Calculated properties

InAl2N3 (Cmc21) | r2SCAN, for one domain at 0 K | size of the longitudinal piezoelectric coefficient d along c: 6.0 pC/N
hexagonal ZnTe (P6_3mc, No. 186) | r2SCAN+rVV10, for one domain at 0 K | size of the longitudinal piezoelectric coefficient d along c: 1.0 pC/N
GaMg2PN4 (Pmn2_1, No. 31) | r2SCAN, for one domain at 0 K | size of the longitudinal piezoelectric coefficient d along c: 5.5 pC/N
distorted infinite-layer FeCaO2 | r2SCAN, for one domain at 0 K | size of the longitudinal piezoelectric coefficient d along c: 0.0 pC/N
BeHgS2 (I-42d, No. 122) | r2SCAN, for one domain at 0 K | size of the longitudinal piezoelectric coefficient d along c: 0.0 pC/N
Zn2GeSe4 (I-42m, No. 121) | r2SCAN, for one domain at 0 K | size of the longitudinal piezoelectric coefficient d along c: 0.0 pC/N
Al4Gd4O11 (Pm, No. 6) | r2SCAN+rVV10, for one domain at 0 K | size of the longitudinal piezoelectric coefficient d along c: 0.1 pC/N
zinc-blende BePo (F-43m) | r2SCAN, for one domain at 0 K | size of the longitudinal piezoelectric coefficient d along c: 0.0 pC/N
K2CoV2O7 (P-421m) | r2SCAN+U, for one domain at 0 K | size of the longitudinal piezoelectric coefficient d along c: 0.0 pC/N
Sr2CoGe2O7 (P-421m) | r2SCAN+U, for one domain at 0 K | size of the longitudinal piezoelectric coefficient d along c: 0.0 pC/N
AlCdAsSe (Pca2_1, No. 29) | r2SCAN, for one domain at 0 K | size of the longitudinal piezoelectric coefficient d along c: 1.8 pC/N
zinc-blende BeS (F-43m) | r2SCAN, for one domain at 0 K | size of the longitudinal piezoelectric coefficient d along c: 0.0 pC/N
MnZn3S4 (I-42m, No. 121) | r2SCAN, for one domain at 0 K | size of the longitudinal piezoelectric coefficient d along c: 0.0 pC/N
TiBa2Si2O8 (P4bm, No. 100) | r2SCAN+U, for one domain at 0 K | size of the longitudinal piezoelectric coefficient d along c: 7.6 pC/N
ordered Mg0.75Cd0.25S (Pmn2_1, No. 31) | r2SCAN+rVV10, for one domain at 0 K | size of the longitudinal piezoelectric coefficient d along c: 11.8 pC/N
LaZrSbO6 (P312) | r2SCAN, for one domain at 0 K | size of the longitudinal piezoelectric coefficient d along c: 0.0 pC/N